Calculated properties

r2SCAN with half a core hole predicts that an O atom (of a hydroxyl; neighbours Ga at 1.88 Å (which has 4 O), In at 2.18 Å (5 O); H at 0.988 Å; 0.99 Å from the defect) at interstitial H (charge +1; as a hydroxyl; nearest metals Ga at 2.3 Å, In at 2.8 Å, In at 2.9 Å, In at 3.2 Å and In at 3.3 Å) in a-InGaZnO$_4$ (low density, 5.53 g/cc) (smeared by 1 eV, energy axis anchored to the peak position measured for ZnO) (remark: such values missed their lab check; a learned potential made the glass) has an oxygen K-edge XAS onset (0.25 Mb cross-section threshold) of 533.51 eV, an O K-edge XAS centroid (528–548 eV) of 540.25 eV, a position of the 1st of 3 absorption peaks at the O K edge of 535.9 eV, an E$_{peak}$ (O K-edge XAS, 2nd of 3 peaks) of 539.3 eV and an E$_{peak}$ (O K-edge absorption, peak 3 of 3) of 541.2 eV.